Computed values

Within r²SCAN+D3(BJ), ordered ZnCl₁.₅Br₀.₅ [#25] is found to have a lowest optical phonon at the zone centre (negative if imaginary) of 34.84 cm⁻¹. Within DFT-PBEsol, intermetallic FeCoPt₂Ni₄ [#21] is found to have a magnetic moment of 0.98 μB/atom. Within optB88-vdW, hafnium scandium manganese germanide (HfSc₂Mn₃Ge₃) [#38] (remark: doubtful: it includes the strain energy of another functional's geometry) is found to have an energy of mixing from ScMnGe and HfMnGe in the P-62m structure of -3.774 meV/atom. ZrTaSn₂S₄Se₄ [#12] was studied in DFT (r2SCAN), where its density of states within about 0.4 eV of the Fermi level equals 0.231 states/eV per atom. Ba3Sc3Ge2SbO14 [P321] was studied in optB86b-vdW (remark: doubtful: it includes the strain energy of another functional's geometry), where its formation energy equals -2.86 eV/atom. SeP2O6F2 [P-3] was studied in r²SCAN+D3(BJ), where its formation energy equals -1.89 eV/atom. Within DFT-PBEsol, scandium yttrium nitride (ScYN₂) [#59] is found to have a lowest optical phonon at the zone centre (negative if imaginary) of 134.8 cm⁻¹. ordered FrLiHgTe₀.₅Se₁.₅ [#5] was studied in DFT-PBEsol (remark: doubtful), where its static dielectric constant equals 14.3. Within DFT (r2SCAN), intermetallic Ni₂AuSn₂ [#156] is found to have a volume of 16.9 Å³/atom. Within hybrid DFT (HSE06), barium calcium cadmium telluride (BaCa₃CdTe₅) [#8] is found to have an electron effective mass of 0.66 m_e. cobalt nitride (Co₈N) [#225] (+1.5% shear strain between [001] and [110]) was studied in DFT-PBEsol, where its lowest optical phonon at the zone centre (negative if imaginary) equals 115.8 cm⁻¹. PbF₄ (lead tetrafluoride) [#139] was studied in HSE06@PBE, where its theoretical smallest direct gap equals 4.074 eV.